Calculated properties

Within rev-vdW-DF2, AlCl₃* → AlCl₂* + Cl* over Al/Ni-terminated NiAl(110) carrying 2.4 dmap/nm² (1.64 nm² cell, dmap: 1-dimethylamino-2-propoxide) (remark: this method missed its lab check on clean surfaces' barriers; the layer has a lower arrangement that the search missed; the saddle has no imaginary mode on a rigid slab; the layer rearranges into a higher form than its reference, and a lower one may exist) is found to have a reaction barrier measured from the adsorbed reactant of 0.07 eV. Within HSE06 on r2SCAN geometries, an O atom (bonded to 1 In, 1 Ga and 1 Zn; to 1 In, 1 Ga and 2 Zn without the defect; 3.68 Å from the defect) at interstitial H (charge +1; as a hydroxyl; nearest metals Ga at 2.5 Å, In at 2.6 Å, Ga at 2.6 Å, In at 2.7 Å and In at 2.8 Å) in amorphous phase of In-Ga-Zn-O with 3:2:1 cation stoichiometry (remark: such values missed their lab check; a learned potential made the glass) is found to have a ¹⁷O QCC (C_Q) of 4.60 MHz. PtCl₂(CO)₂/PtSi(011) (b < a < c setting, Si-terminated) with 5.7 Cl/nm² preadsorbed (simulation cell of 1.58 nm² in the surface plane) was studied in r2SCAN+rVV10//rev-vdW-DF2 (remark: a rough estimate, and no saddle; the path's top lies elsewhere), where its E_pen through the adlayer (relative to the gas phase) equals 0.53 eV. the bilayer with PtSe₂ below and SnSSe above, AbC BaC stacking, SnSSe layered Se-Sn-S from the bottom (stacking written from the bottom layer up, anion sites capitalized, lattice mismatch fully accommodated by strain) was studied in rev-vdW-DF2 with spin-orbit coupling (remark: not checked against measurements), where its VBM relative to the vacuum level above (at 0.31 of the way from Γ to K) equals -5.988 eV, its fraction of the VBM probability density in layer 1 from the bottom equals 84 %, its fraction of the VBM probability density in layer 2 from the bottom equals 16 %, its conduction band minimum at M relative to the top vacuum level equals -5.604 eV, its proportion of the conduction-band-edge state localised in layer 1 from the bottom equals 8 % and its proportion of the conduction-band-edge state localised in layer 2 from the bottom equals 92 %.